DFT results

[PBEsol] Ca2N (space group #166): density of states within about 0.2 eV of the Fermi level = 0.300 states/eV per atom, mean Fermi velocity = 4.589 10⁵ m/s
[WC] Pd5Ni (space group P-3m1), (10-10) surface, 4.8 Å film: net magnetic moment = 0.33 μB per atom
[HSE06@PBE] Al4TeSe2S (space group #156), neutral vacancy on the S sublattice, periodic cell with 32 atoms: theoretical widest gap near the Fermi level = 0.759 eV, theoretical gap between filled and empty levels = 0.759 eV
[PBEsol] WSiC2 (space group #156), neutral C antisite on the Si site (site 2 of 2), periodic cell with 32 atoms: density of states within about 0.4 eV of the Fermi level = 0.354 states/eV per atom